[DFT-PBEsol] Zr2N2O, (001)-cut slab, approximately 8 Å thick, indexed in the unit cell of the ordered structure: ionisation energy = 5.43 eV
[HSE06@PBE] SnCdNa2S4 [I-42m], (001) face, thickness t = 16.4 Å: ionisation energy = 6.89 eV
[DFT (LDA)] rock-salt magnesium oxide, (110) face, thickness t = 19.3 Å: ionisation energy = 4.92 eV [measured: MgO (Fm-3m): ionisation energy 9.1 eV (UPS)]
[DFT-PBE] Ga2In4Se3S3, two-dimensional structure: ionisation energy = 6.05 eV
[DFT (LDA)] GaIn2As2Sb [Imm2], (010) face, thickness t = 6.4 Å: ionisation energy = 4.69 eV
[DFT-PBE] Ge2STe [Cm], (010) face, thickness t = 6.0 Å: ionisation energy = 5.01 eV
[r²SCANh] ZrSSe [Cm], two-dimensional structure, 2L (remark: doubtful): ionisation energy = 6.67 eV
[HSE06+D3(BJ)] Nb2S5 [C2], (100) surface, 15.6 Å film: ionisation energy = 6.89 eV
[HSE06@PBE] Na2BrF [P4/mmm], (110) surface, 11.2 Å film: ionisation energy = 7.91 eV
[DFT-r2SCAN] Mg3ZnCd2Te6 [Cm], (010) surface, 6.8 Å film: ionisation energy = 5.65 eV
[DFT-PBEsol] AlTlPAs [P3m1], (11-20) face, thickness t = 8.2 Å: ionisation energy = 5.35 eV
[DFT-PBEsol] AlGa2InP4 [Cm], (010) face, thickness t = 7.8 Å: ionisation energy = 5.54 eV
[PBE+D3(BJ)] MoWSTe3 [Cm], two-dimensional structure, layer number N = 1 (remark: doubtful): ionisation energy = 5.09 eV
[r²SCAN+rVV10] SnSb2S2Te2 [R3m], two-dimensional structure, layer number N = 1 (remark: doubtful): ionisation energy = 5.31 eV
[SCAN] Cd2P3I [C2/c], (001) face, thickness t = 3.7 Å: ionisation energy = 5.05 eV
[LDA+U] molybdenum dioxide [Fd-3m], (001) face, thickness t = 8.1 Å: ionisation energy = 4.69 eV
[DFT-PBEsol] Sb3N5 [Cmcm], (001) face, thickness t = 15.6 Å: ionisation energy = 5.76 eV
[DFT (LDA)] Mo4Te3SSe4, two-dimensional structure (remark: doubtful): ionisation energy = 5.25 eV
[vdW-DF-C09] tantalum pentoxide [Pmmn], (010) face, thickness t = 13.0 Å: ionisation energy = 5.42 eV
[HSE06@PBE] alpha-quartz GeO2 [P3121], (0001) surface, 11.2 Å film: ionisation energy = 9.65 eV
[PBE0@PBE] LaSi2TaO8 [I-4m2], (100) face, thickness t = 6.9 Å: ionisation energy = 8.84 eV
[DFT (LDA)] In2GaP3 [Imm2], (100) surface, 8.0 Å film: ionisation energy = 5.40 eV
[DFT-PBE] coloradoite (mercury telluride), (110) face, thickness t = 14.1 Å: ionisation energy = 4.92 eV [measured: HgTe (F-43m): ionisation energy 5.5 eV (photoelectric threshold)]
[optB86b-vdW] BiRb3 [P6_3/mmc], (0001) face, thickness t = 5.8 Å: ionisation energy = 2.34 eV